DFT results

HSE06@PBE run on hexagonal tin carbide [P63mc, hexagonal], pressure: 4 GPa finished: computed Eg = 1.89 eV
PW91 run on tetragonal lanthanum bismuth aluminum oxide (LaBiAl2O6) [P4/mmm, tetragonal] finished: computed Eg = 2.90 eV
HSE06@PBE run on InB2AlP4 [Amm2] (remark: doubtful: the k-points may have missed a band edge, or a crossing of bands) finished: computed Eg = 1.10 eV
HSE03 run on SnMoS2Se2, sheet finished: computed Eg = 0.00 eV